PBE gives a neutral Ti vacancy in TiSi (space group Cmmm) (32-atom cell, Ti-rich) a formation energy E_f of 1.45 eV. PBEsol predicts that a neutral interstitial lithium atom (Li_i) in cristobalite-type BPO4 (relative to the pure elements, supercell of 30 atoms) has a formation energy E_f of 2.30 eV. PBEsol gives a neutral magnesium self-interstitial (Mg_i) in wurtzite MgO (space group No. 186) (supercell size: 36 atoms, chemical potential limit: Mg-rich) a formation energy E_f of 4.65 eV. AM05 gives a neutral C vacancy (next to 4 Si) in PbSi2C3 (space group P63mc) (36-atom cell, from the pure elements) (remark: doubtful: it includes the strain energy of another functional's geometry) a formation energy E_f of 3.23 eV.